DFT results

We ran RPBE//r²SCAN+rVV10 on the reaction Hf* + 4 F* + 4 Hacac(g) → Hf vacancy + Hf(acac)4(g) + 4 HF(g) at a top Hf atom (originally bonded to already come out onto the surface, 6.3 Å from its site, and has 6 F) on HfO2(-111) (monoclinic, fluorinated surface, 18.3 F/nm²) (in a rebuilt form of the surface, 1.31 nm² cell) (remark: r2SCAN+rVV10 missed its lab check on which materials etch; the surface has many rebuilt forms, and lower ones may exist; the surface is metastable, as it has a lower form) and found that its overall ΔE per removed atom is 2.93 eV.

When the reaction Si2H6* → SiH3SiH2* + H* on Si-terminated C54-TiSi2(111) precovered with 10.3 Cl per nm² (1.36 nm² cell) is calculated with harmonic transition-state theory on RPBE//rev-vdW-DF2 (remark: the surface itself rearranges; the layer rearranges into a lower form than its reference; an adsorbed state may be short-lived; the layer rearranges into a higher form than its reference, and a lower one may exist; the layer has a lower arrangement that the search missed; the barrier may be too high, as the path starts above the reactants' lowest state; counts from the reactant's rearranged layer; the top may be too high, as its layer is in a higher form than the reactant's; may include a further rebuilding of the surface), the lg(k_rev/s⁻¹) at 300 °C, site-normalised, unit coverages is -3.3.

When the reaction SiH3CH3(g) → SiH2CH3* + H* (dissociative adsorption) at the two atoms of one dimer (bare Si and bare Si) on clean Si(001)-(2×1) with a single substitutional Sn in the top layer, at the nearest equivalent site not directly bonded to the reaction site (2.36 nm² cell) is calculated with HSE06-D3(BJ)//r²SCAN+rVV10 (remark: not checked against measurements), the reactant adsorption energy (negative if bound) is -0.75 eV and the reaction energy ΔE, separated reactants → product is -2.37 eV.

We ran LAK on r²SCAN geometries on a Ga atom (bonded to 5 O at 1.85 to 2.00 Å) in amorphous InGaO_x (In/Ga = 1/2) (defect-free, quenched sample 1) (remark: such values missed their lab check; a learned potential made the glass) and found that its quadrupole interaction constant C_Q of the ⁷¹Ga nucleus is -17.1 MHz.

We ran optB88-vdW//rev-vdW-DF2 on the reaction Rh(cyclo[CH2CHCHCHCHCH])(MeCp)* → Rh(MeCp)* + cyclo[CH2CHCHCHCHCH]* on Rh(111) (remark: this method puts whole depositions too far uphill) and found that its reaction energy for separately adsorbed reactants and products is -0.45 eV.

When the gas-phase dissociative electron attachment e⁻ + Zr(vinyl)Cl3 → Zr(vinyl)Cl2 + Cl⁻ is calculated with r²SCAN-D4//ωB97X-D3(BJ) (remark: not checked against measurements), the reaction threshold energy from thermochemistry at 0 K is 1.36 eV.

We ran PBE0-D3(BJ) on r²SCAN+rVV10 geometries on one NH3 molecule in amorphous SiO2 of ordinary density, built by bond switching (at one cell's lowest site, centred 2.31 Å from the nearest atom of the undisturbed glass, closest contact N to Si 2.05 Å) (remark: not checked against measurements; the glass is a bond-switching model) and found that its gas insertion energy E_ins (w.r.t. the free gas, negative for binding) is -0.59 eV.

When a native Ga interstitial (Ga(i)) in wurtzite GaN (net spin 0 μB at charge +3 and 1 μB at charge +2) is calculated with DD-r²SCAN (remark: from an extrapolated curve; such barriers missed their lab check, and real ones can be far lower), the classical electron-capture energy barrier from the crossing of the configuration-coordinate curves, initial charge +3 is 0.11 eV, the Marcus barrier for electron capture in charge state +3 is 0.13 eV and the non-radiative hole-capture barrier by Marcus theory, starting from charge state +2 is 0.48 eV.